According to HSE06, platinum zinc germanide (Pt2ZnGe2) (P-3m1, No. 164) has an average DOS within approximately ±0.2 eV of the Fermi level of 0.247 states/eV per atom.

Measurements on unstrained MnTe2 (pyrite, Pa-3) find an ordered moment of 5 μB (for Mn). According to r2SCAN+rVV10, MnTe2 (R-3m) (-2.4% biaxial strain in the (0001) plane) has an average DOS within approximately ±0.2 eV of the Fermi level of 0.420 states/eV per atom, a spin polarization around the Fermi energy of 66.54 %, a largest local magnetic moment (spin contribution) of 3.615 Bohr magnetons, an E_strained − E_unstrained of 7.098 meV atom⁻¹ and an avg. in-plane stress (+ = tension) of -1.696 GPa.